Task: estimate the rev-vdW-DF2 result for MoO2 adsorbed on Mo(110) precovered with 10.7 O per nm² (1.12 nm² cell) (remark: the layer rearranges into a higher form than its reference, and a lower one may exist; the layer has a lower arrangement that the search missed).
Answer: nearest-neighbor distance from adsorbate Mo to surface Mo 2.56 Å, d(O_ads–Mo_surf), shortest 2.11 Å and longest Mo-O bond length in the adsorbate 2.03 Å

Task: estimate the rev-vdW-DF2 result for Mo((CH3)3CN)2(NH2) adsorbed on Mo/N-terminated β-Mo2N(001) (remark: the program warned about an electronic state).
Answer: nearest-neighbor distance from adsorbate Mo to surface Mo 2.70 Å, d(N_ads–Mo_surf), shortest 2.03 Å, adsorbate C–C bond length 1.54 Å, longest Mo-N bond length in the adsorbate 2.12 Å and longest C-N bond length in the adsorbate 1.47 Å